A (110) slab of KIn2ClBr2 (space group I4/mmm) (film thickness 9.6 Å) was studied in hybrid DFT (HSE06), where its calculated minimum direct band gap equals 2.629 eV.

Within hybrid DFT (HSE06), a (010) slab of WSnS3Te (space group Imm2) (film thickness 8.7 Å) is found to have a calculated minimum direct band gap of 0.796 eV.

Within DFT (r2SCAN), the (100) surface of Ag2Al2SSe3 (space group C2) (5.4 Å film) is found to have a calculated minimum direct band gap of 1.712 eV.

CdHgSSe (space group Pmn21) was studied in BEEF-vdW (remark: doubtful: the gap is so narrow that the bands may be crossed or inverted), where its calculated minimum direct band gap equals 0.111 eV.

Within r²SCAN+SOC, CuIrS2 (space group R-3m) is found to have a calculated minimum direct band gap of 1.446 eV.

A (010) slab of CaBi2O4 (space group C2/m) (film thickness 8.8 Å) was studied in hybrid DFT (HSE06), where its calculated minimum direct band gap equals 3.247 eV.

Within hybrid DFT (HSE06), a (10-10) slab of KCuCl2 (space group R-3m) (film thickness 9.8 Å) is found to have a calculated minimum direct band gap of 2.460 eV.

Al3As2Sb (space group P63mc) was studied in HSE12s, where its calculated minimum direct band gap equals 1.387 eV.

A (11-20) slab of calcium nitride (Ca3N2) (space group P-3m1) (film thickness 5.8 Å) was studied in HSEsol, where its calculated minimum direct band gap equals 1.309 eV. When bulk Ca3N2 (α, anti-bixbyite, Ia-3) is measured, the band gap is 1.55 eV.

A (001) slab of lutetium scandate (LuScO3) (space group Pnma) (film thickness 10.6 Å) was studied in DFT (PBEsol), where its calculated minimum direct band gap equals 3.592 eV.

Within hybrid DFT (HSE06), a (100) slab of Rb2PdSe2 (space group Immm) (film thickness 7.6 Å) is found to have a calculated minimum direct band gap of 1.209 eV.

Within hybrid DFT (HSE06), KZrF5 (space group Immm) is found to have a calculated minimum direct band gap of 8.385 eV.

A (110) slab of GeSi2 (space group I41/amd) (H-capped slab of thickness 9.6 Å) was studied in DFT (PBEsol), where its calculated minimum direct band gap equals 1.191 eV.

A (100) slab of Na2BaSiSe4 (space group I-42m) (film thickness 3.7 Å) was studied in hybrid DFT (HSE06), where its calculated minimum direct band gap equals 2.683 eV.

Within HSE12s, a (010) film of Ba3In2Bi4 (~7 Å thick, indexed on the ordered crystal's axes) is found to have a calculated minimum direct band gap of 0.451 eV.

The (010) surface of Si2GeSn (space group Fmm2) (4.8 Å film, hydrogen-capped) was studied in hybrid DFT (HSE06), where its calculated minimum direct band gap equals 2.503 eV.

Within PBEsol+D3(BJ), Li2SeI6 (space group R-3) is found to have a calculated minimum direct band gap of 1.610 eV.

SrMg2Bi2 (space group C2/m) was studied in hybrid DFT (HSE06), where its calculated minimum direct band gap equals 0.540 eV.

The (010) surface of UCdO4 (space group Cmmm) (3.5 Å film) was studied in DFT (PBEsol), where its calculated minimum direct band gap equals 2.117 eV.

Within DFT (PBEsol), a (11-20) slab of ordered In0.75Al0.25As (space group P3m1) (film thickness 6.3 Å) is found to have a calculated minimum direct band gap of 0.953 eV.

Within HISS, the (11-20) surface of CdHgZn3Te5 (space group R3m) (4.4 Å film) is found to have a calculated minimum direct band gap of 3.014 eV.

Within HISS+SOC, a (11-20) slab of ScAgTe2 (space group R3m) (film thickness 4.2 Å) is found to have a calculated minimum direct band gap of 2.663 eV.

The (110) surface of Hg2SSe (space group I-42d) (12.7 Å film) was studied in hybrid DFT (HSE06), where its calculated minimum direct band gap equals 1.063 eV.

Within HISS, a (100) slab of ordered PbSe0.4Te0.6 (space group Immm) (film thickness 6.7 Å) (remark: doubtful: the cells may differ in a second way, such as a distortion that only some of them made, so their differences needn't come from the stated change) is found to have a calculated minimum direct band gap of 0.903 eV.

Within HSE12s, the (11-20) surface of NaLi4NBr2 (space group R-3m) (5.7 Å film) is found to have a calculated minimum direct band gap of 2.403 eV.

A (11-20) slab of α-Zr2N2S (film thickness 7.2 Å) was studied in DFT (PBEsol), where its calculated minimum direct band gap equals 0.882 eV.

A sheet of Pb2ZnO2Cl2 (space group C2/m) (1 layer) was studied in DFT (LDA), where its calculated minimum direct band gap equals 3.199 eV.

A sheet of LaHCl2 (space group R3m) (layer count 1) was studied in r²SCAN+D3(BJ), where its calculated minimum direct band gap equals 4.894 eV.

Within hybrid DFT (HSE06), the (11-20) surface of Ga4BAs4Sb (space group R3m) (5.9 Å film) is found to have a calculated minimum direct band gap of 0.773 eV.

Within MGGAC, ordered Cs0.5Li0.5I (space group Immm) is found to have a calculated minimum direct band gap of 5.264 eV.

The (010) surface of Sr6SeTe5 (space group C2/m) (13.9 Å film) was studied in HSE12s, where its calculated minimum direct band gap equals 2.327 eV.

Within hybrid DFT (HSE06), a (010) slab of Tl4InI5 (space group Immm) (film thickness 6.9 Å) is found to have a calculated minimum direct band gap of 3.227 eV.